## the gas-phase reaction As(OEt)3 + HF → AsF(OEt)2 + EtOH
r2SCAN-D4//PBE0-D3(BJ) results
remark: not checked against measurements
enthalpy change of the reaction at 298 K: -31.4 kJ/mol